First-principles data

Task: estimate the rev-vdW-DF2 result for the band of the Si-O stretch of OH bonded to Si (mixed with the bend of OH bonded to Si; motion of the slab's own bonds; the lower in wavenumber of 2 such; one mode per cell) at the reacting site after the step O-H* + Hf(MeCp)2Me(OMe) → O-Hf(MeCp)Me(OMe)* + MeCpH on alpha-cristobalite SiO2 (101) surface carrying 4.9 × 10¹⁴ single silanols/cm² (1.6 nm² cell) (remark: not checked against measurements; the product may have lower forms).
Answer: infrared intensity (per cell, field normal to the surface) 63 km/mol

Q: What does DFT (PBEsol) give for the band of the bend of OH bonded to Ga and In (one mode per cell) at the reacting site after the step O-HfCl3* + H2O → O-HfCl2(OH)* + HCl (earlier: HfCl4 binds at O-H and loses Cl as HCl) on a-InGaZnO4 surface at a coverage of 6.9 OH/nm² (1.2 nm² cell) (remark: not checked against measurements; one small patch, and a learned potential made the glass; other bonds also changed, which the equation doesn't show; the product may have lower forms)?
A: The infrared intensity (per cell, field normal to the surface) is 4.0 km/mol.